Simulation summary

When a (110) slab of Zn2AuPt3 (P4/mmm, No. 123) (8.0 Å film) is calculated with HSE06, the calculated VBM–CBM gap is 0.00 eV.